Computed values

When Mo4Ir5Zn in P4/mmm is calculated with r2SCAN, the DOS(EF) (with SOC) is 0.48 per eV per atom.

We ran r2SCAN on HfTiAs2 in P-6m2 and found that its DOS(EF) (with SOC) is 0.39 per eV per atom.

We ran r2SCAN on La₄Au in I4/m and found that its DOS(EF) (with SOC) is 1.09 per eV per atom.

We ran r2SCAN on Mg₃Au₄Ga₇ in C2/m and found that its DOS(EF) (with SOC) is 0.29 per eV per atom.